First-principles data

tetragonal intermetallic NbRuNiAl [I-4m2], 8 GPa; HSE03+SOC; electronic density of states near the Fermi level (within about 0.2 eV): 0.185 states/eV per atom; Fermi velocity averaged over the Fermi surface: 2.722 10⁵ m/s
tetragonal In2AlGaSe4 (indium aluminum gallium selenide) [I-42m]; rSCAN; electronic density of states near the Fermi level (within about 0.2 eV): 0.030 states/eV per atom
tetragonal Sc2PN [P4/mmm], 1.5 GPa; optB88-vdW; electronic density of states near the Fermi level (within about 0.2 eV): 0.075 states/eV per atom
orthorhombic Ca2CuO3 (dicalcium cuprate) [Immm], under biaxial strain of -2% in the (100) plane; DFT (PBEsol); electronic density of states near the Fermi level (within about 0.2 eV): 0.112 states/eV per atom; energy relative to the unstrained structure: 11.99 meV atom⁻¹; mean in-plane stress σ_∥ (positive = tensile): -8.127 GPa